First-principles data

formula	symmetry	system	method	remark	result	experimental value
SnSiO4	Cmmm	at 10 GPa	HSE06	-	computed smallest direct gap 4.719 eV	-
hexagonal LaTlO3	P63/mmc	-	r2SCAN	-	computed smallest direct gap 2.013 eV	-
orthorhombic Ga6As5Sb	Pmm2	-	PBEsol	-	shear modulus (Hill average) 39.76 GPa; Young's modulus (Hill average) 98.80 GPa; Poisson's ratio (Hill average) 0.243; Vickers hardness (empirical estimate) 6.003 GPa; longitudinal speed of sound in a polycrystal 4.669 km/s; transverse speed of sound in a polycrystal 2.722 km/s	-
Sc2O	I41/amd	-	PBEsol	-	resistivity times mean free path, ρλ (along c) 15.84 10⁻¹⁶ Ω m²	-
trigonal CsTiO6Cl	P312	-	PBEsol+DMFT	-	largest lasting moment of a d shell in the paramagnet 0.032 μB; largest instantaneous moment of a d shell 1.152 μB	-
cubic W	Pm-3n	-0.75% biaxial strain in the (001) plane	r2SCAN	-	lowest optical phonon at the zone centre (negative if imaginary) 101.2 cm⁻¹	-
tetragonal Ru2GeGa	P4/mmm	-	r²SCAN+rVV10	-	computed band gap 0.0 eV	-
orthorhombic Bi2O3	Fdd2	-	r2SCAN	doubtful: it relaxed to a cell whose proportions differ from the given one's by over 8%	lowest optical phonon at the zone centre (negative if imaginary) 14.44 cm⁻¹; mean electronic relative permittivity 3.968; long-wavelength refractive index (mean over directions) 1.992	Bi2O3 (monoclinic, P21/c): refractive index 2.45 (at 589 nm, only one index listed)
CdIn2SiN4	I-42m	at 15 GPa	HSE06	without LO-TO splitting	highest zone-center phonon 874 cm-1	-
Zn6TaV3O16	Cm	-	r2SCAN	-	hole mass (harmonic mean over directions) 1.697 m_e; highest zone-centre vibration of the computed cell 888.8 cm⁻¹; energy of mixing from Zn3V2O8 and Zn3Ta2O8 in the Cmce structure -0.540 meV/atom	-
monoclinic SbN	C2/m	-	rev-vdW-DF2	-	density 3.535 g/cm³; mean distance to the nearest neighbour 1.992 Å; lattice constant a 7.085 Å; lattice constant b 4.101 Å; β of the conventional cell 109.5 °; mean distance from the Sb site to its 3 nearest neighbours 2.878 Å	-
tetragonal WCuPtNi	I-4m2	-	PET-OMat-S (machine-learned potential)	-	shear modulus (Hill average) 45.43 GPa; Young's modulus (Hill average) 128.1 GPa; elastic constant C11 253.1 GPa; elastic constant C12 238.2 GPa; elastic constant C13 206.3 GPa; elastic constant C33 323.6 GPa	-